{"compound": "ZnZrHf2P", "space_group": "Cmc2_1", "method": "PET-OMAD-S (machine-learned potential)", "G_VRH [GPa]": 49.83, "aggregate Young's modulus Y (VRH) [GPa]": 130.8, "maximum phonon frequency at Γ (simulation cell) [1/cm]": 435.7, "energy of mixing ΔE_mix (reference states: Zr3ZnP and Hf3ZnP, both in space group Cmcm) [meV per atom]": 0.212, "ν_VRH": 0.312, "polycrystalline longitudinal sound velocity [km s⁻¹]": 4.368}
{"compound": "Mg2HgZnS4", "space_group": "R3m", "method": "PET-OMat-S (machine-learned potential)", "G_VRH [GPa]": 20.49, "aggregate Young's modulus Y (VRH) [GPa]": 54.78, "elastic tensor component C11 [GPa]": 87.17, "elastic tensor component C12 [GPa]": 40.05, "elastic tensor component C13 [GPa]": 37.30, "elastic tensor component C33 [GPa]": 100.2}